Computed values

formula; case; theory; remark; Hf 4f7/2 CLS relative to the substrate component [eV]; initial-state part of BE(Hf 4f7/2) − BE(substrate Hf 4f7/2) [eV]; final-state relaxation term in BE(Hf 4f7/2) − BE(substrate Hf 4f7/2) [eV]
(-111)-oriented monoclinic HfO2 after surface hydroxylation (2.3 × 10¹⁴ terminal and 2.3 × 10¹⁴ bridging OH groups/cm²); "surface Hf atom (bonded to 6 O, and to As of the adsorbate; 1.9 Å below the adsorbate-free surface's top heavy atom) beside intact adsorbed AsH3, coverage 0.76 × 10¹⁴ cm⁻²"; r²SCAN ΔSCF on r²SCAN+rVV10 geometries; "its lab check passed, but had no case like this; less sure for a transition metal in a compound"; 0.10; 0.09; 0.01